Computed values

HSE06 hybrid DFT gives CsSrF3 (Pm-3m) a calculated band gap of 8.39 eV.